{"compound": "orthorhombic Cl2O3PoZn2", "space_group": "Pna2_1, orthorhombic", "method": "r2SCAN+rVV10", "net spin moment [μB/atom]": 0.00}
{"compound": "rhombohedral BaCl6Pt", "space_group": "R-3m, rhombohedral", "method": "the Wannier-Mott model (on r2SCAN's masses and permittivity)", "Wannier-Mott exciton radius [Å]": 5.7, "excitonic binding energy EB from the Mott–Wannier model [eV]": 0.290}
{"compound": "cubic MgO4Zn3", "space_group": "Pm-3m, cubic", "method": "r2SCAN", "formation enthalpy [eV per atom]": -1.90}
{"compound": "triclinic Ge2P2S6", "space_group": "P-1, triclinic", "method": "r2SCAN+rVV10", "theoretical density [g/cm^3]": 2.98, "cohesive energy Ec [eV per atom]": 3.62}